{"formula": "SrCa14La", "sg": "P4/mmm", "xc": "r2SCAN", "remark": "metallic, and in good metals electrons carry most of the heat", "ratio of bulk to shear moduli (K/G)": 1.99, "longitudinal wave speed c_L [km/s]": 3.98, "sound velocity v_T (shear mode) [km/s]": 2.18, "mean sound velocity v_m [km/s]": 2.43, "θ_D [K]": 205, "minimum lattice thermal conductivity κ_min [W/(m·K)]": 0.37}
{"formula": "Sr₂Rh₃", "sg": "Cmce, No. 64", "xc": "r2SCAN", "remark": "metallic, and in good metals electrons carry most of the heat", "ratio of bulk to shear moduli (K/G)": 2.76, "longitudinal wave speed c_L [km/s]": 3.99, "sound velocity v_T (shear mode) [km/s]": 1.97, "mean sound velocity v_m [km/s]": 2.22, "θ_D [K]": 234, "minimum lattice thermal conductivity κ_min [W/(m·K)]": 0.56}